{"compound": "Zn2SiAs3", "space_group": "Cm, #8", "method": "MACE-MPA-0 (machine-learned potential)", "lowest optical-branch frequency at the BZ center (negative for an imaginary mode) [cm-1]": 56.59}
{"compound": "Ruddlesden–Popper K2SrTa2O7", "method": "PBEsol", "lowest optical-branch frequency at the BZ center (negative for an imaginary mode) [cm-1]": 67.60, "average ε∞": 4.210, "n∞ (orientational average)": 2.052, "birefringence (ne − no)": -0.142}
{"compound": "Ta2Mo4C3", "space_group": "C2/m", "system": "C2/m order with 50% unlike pairs", "method": "PET-OMat-S (machine-learned potential)", "lowest optical-branch frequency at the BZ center (negative for an imaginary mode) [cm-1]": 127.5}
{"compound": "Ni9Cd3CN2", "space_group": "P-3m1", "method": "SevenNet-0 (machine-learned potential)", "lowest optical-branch frequency at the BZ center (negative for an imaginary mode) [cm-1]": 58.44}
{"compound": "Na4Cu2I5Cl", "space_group": "C2/m", "method": "SevenNet-l3i5 (machine-learned potential)", "lowest optical-branch frequency at the BZ center (negative for an imaginary mode) [cm-1]": -43.84}
{"compound": "Co3Ni3Pd2", "space_group": "Pmmm, #47", "method": "PET-OMat-S (machine-learned potential)", "lowest optical-branch frequency at the BZ center (negative for an imaginary mode) [cm-1]": 108.0}
{"compound": "Cs2Hg2Se3", "space_group": "C2/m", "method": "PET-OMAD-S (machine-learned potential)", "lowest optical-branch frequency at the BZ center (negative for an imaginary mode) [cm-1]": -42.06}
{"compound": "C14H10Al2Cl4O4", "space_group": "P-1, #2", "method": "r2SCAN+D3(BJ)", "lowest optical-branch frequency at the BZ center (negative for an imaginary mode) [cm-1]": 38.99}
{"compound": "Ti3CrN2", "space_group": "Imma, #74", "method": "SevenNet-l3i5 (machine-learned potential)", "lowest optical-branch frequency at the BZ center (negative for an imaginary mode) [cm-1]": -56.38}
{"compound": "Pb2HgSnS4", "space_group": "R-3m, #166", "method": "PET-OMAD-S (machine-learned potential)", "lowest optical-branch frequency at the BZ center (negative for an imaginary mode) [cm-1]": 38.39}
{"compound": "Co2InGe", "space_group": "Fm-3m, #225", "method": "PBEsol", "lowest optical-branch frequency at the BZ center (negative for an imaginary mode) [cm-1]": 159.2}
{"compound": "MgCrCo2B4", "space_group": "Pmmm, #47", "method": "PBEsol", "lowest optical-branch frequency at the BZ center (negative for an imaginary mode) [cm-1]": 142.9}
{"compound": "LaMnAl6", "space_group": "P4/mmm, #123", "method": "MACE-MPA-0 (machine-learned potential)", "lowest optical-branch frequency at the BZ center (negative for an imaginary mode) [cm-1]": 97.36}
{"compound": "Li2BeSn", "space_group": "F-43m, #216", "method": "LDA", "lowest optical-branch frequency at the BZ center (negative for an imaginary mode) [cm-1]": 266.0}
{"compound": "Fe2PtPd", "space_group": "Pmmm, #47", "method": "PBEsol", "lowest optical-branch frequency at the BZ center (negative for an imaginary mode) [cm-1]": 91.57}
{"compound": "Zr3HfO8", "space_group": "Pmm2, #25", "system": "sheared by +3% between the [100] and [010] axes", "method": "PBEsol", "lowest optical-branch frequency at the BZ center (negative for an imaginary mode) [cm-1]": 84.87, "average ε∞": 5.486, "n∞ (orientational average)": 2.342}
{"compound": "Mg2Ge3", "space_group": "Pnnm", "method": "PET-OMAD-S (machine-learned potential)", "lowest optical-branch frequency at the BZ center (negative for an imaginary mode) [cm-1]": -81.60}
{"compound": "CoNiAl2", "space_group": "P4/mmm, #123", "method": "EAM (force field)", "lowest optical-branch frequency at the BZ center (negative for an imaginary mode) [cm-1]": 160.0}
{"compound": "MgCo4In3", "space_group": "P4/mmm, #123", "method": "MACE-MPA-0 (machine-learned potential)", "lowest optical-branch frequency at the BZ center (negative for an imaginary mode) [cm-1]": 91.36}
{"compound": "InCdSb", "space_group": "R3m, #160", "method": "PET-OMAD-S (machine-learned potential)", "lowest optical-branch frequency at the BZ center (negative for an imaginary mode) [cm-1]": 43.68}
{"compound": "MoP", "space_group": "P63/mmc", "system": "+1% biaxial strain in the (0001) plane", "method": "PET-OMat-S (machine-learned potential)", "lowest optical-branch frequency at the BZ center (negative for an imaginary mode) [cm-1]": 161.0}
{"compound": "alpha-NbO2", "space_group": "I4_1/a, #88", "system": "sheared by +2.4% between the [001] and [110] axes", "method": "PBEsol", "lowest optical-branch frequency at the BZ center (negative for an imaginary mode) [cm-1]": 65.05}
{"compound": "TiPt2Al", "space_group": "P4/mmm, #123", "system": "-3% (001) biaxial strain, out-of-plane dimension fixed", "method": "rev-vdW-DF2", "lowest optical-branch frequency at the BZ center (negative for an imaginary mode) [cm-1]": 87.47}
{"compound": "Ag7Al", "space_group": "P-1, #2", "method": "PET-MAD-S 1.6 (machine-learned potential)", "lowest optical-branch frequency at the BZ center (negative for an imaginary mode) [cm-1]": 58.73}
{"compound": "K2InBiI6", "space_group": "R3, #146", "method": "PET-MAD-S 1.6 (machine-learned potential)", "lowest optical-branch frequency at the BZ center (negative for an imaginary mode) [cm-1]": 26.26}
{"compound": "C42F28", "space_group": "P-1", "method": "SevenNet-0+D3(BJ) (machine-learned potential)", "remark": "doubtful: it relaxed to a cell whose proportions differ from the given one's by over 8%", "lowest optical-branch frequency at the BZ center (negative for an imaginary mode) [cm-1]": 26.78}
{"compound": "Ta7Fe", "space_group": "Im-3m, #229", "method": "HSE12s", "lowest optical-branch frequency at the BZ center (negative for an imaginary mode) [cm-1]": 56.61}
{"compound": "CsKH2I4", "space_group": "I422, #97", "method": "PET-MAD-S 1.6 (machine-learned potential)", "lowest optical-branch frequency at the BZ center (negative for an imaginary mode) [cm-1]": 22.65}
{"compound": "Na2ScSbTe4", "space_group": "P2/m, #10", "method": "PET-OMat-S (machine-learned potential)", "lowest optical-branch frequency at the BZ center (negative for an imaginary mode) [cm-1]": 43.76}
{"compound": "Ca4Ag3Ge", "space_group": "R-3m", "method": "SevenNet-l3i5 (machine-learned potential)", "lowest optical-branch frequency at the BZ center (negative for an imaginary mode) [cm-1]": 51.45}
{"compound": "COSe", "space_group": "R3m", "system": "+1.5% biaxial strain in the (10-10) plane", "method": "rVV10", "lowest optical-branch frequency at the BZ center (negative for an imaginary mode) [cm-1]": 86.76}
{"compound": "Ba3Zn6Al3SiGe2", "space_group": "C2", "method": "PET-OMat-S (machine-learned potential)", "lowest optical-branch frequency at the BZ center (negative for an imaginary mode) [cm-1]": 62.33}